Calculated properties

compound, symmetry, system, functional, defect formation energy [eV]
tetragonal MgNbPd6, "P4/mmm, No. 123", "neutral missing Mg atom, relative to the pure elements, supercell of 32 atoms", SevenNet-0 (machine-learned potential), 2.95